{"formula": "ordered InTe0.5S0.5", "sg": "P4/mbm", "xc": "PET-MAD-S 1.6 (machine-learned potential)", "maximum zone-centre phonon frequency ω_max of the modelled cell [cm-1]": 312.0, "configurational energy (Fmmm ordering taken as zero) [meV per atom]": -14.88}
{"formula": "ordered GaSe0.5S0.5", "sg": "Pmn2_1", "xc": "HSE06@PBE", "calculated bandgap [eV]": 2.0}
{"formula": "Ta3Mo3N4", "sg": "P4mm", "case": "-0.5% [110] uniaxial strain", "xc": "PBE", "remark": "without LO-TO splitting", "ω_max(Γ) [cm-1]": 586}
{"formula": "ordered HfS1.75Se0.25", "sg": "Pm", "xc": "LDA", "mh* (harmonic average over directions) [m₀]": 0.303}
{"formula": "B2 HfRu", "sg": "Pm-3m", "xc": "PBE", "bulk elastic modulus [GPa]": 197}
{"formula": "NbWGe2Si2", "sg": "Cm", "case": "biaxial ε∥ = -1%, (001) plane", "xc": "SevenNet-l3i5 (machine-learned potential)", "energy difference ΔE with respect to the unstrained lattice [meV per atom]": 2.790, "half-trace of the in-plane stress tensor (compression negative) [GPa]": -3.031}
{"formula": "scandium monoantimonide", "sg": "Fm-3m", "case": "lattice parameters set to ScBi values", "experimental value": "unstrained ScSb (Fm-3m): bulk modulus 58 GPa", "xc": "optB88-vdW", "bulk elastic modulus [GPa]": 50}
{"formula": "MnCoPd3Pt3", "sg": "Pmm2", "case": "on the lattice of MnCoPd3Ni3", "xc": "PBE", "N(E) within ~0.2 eV of EF [states/eV per atom]": 1.088, "spin polarization ratio near the Fermi energy [%]": -27.42, "highest spin magnetic moment among all atomic sites [μB]": 3.620}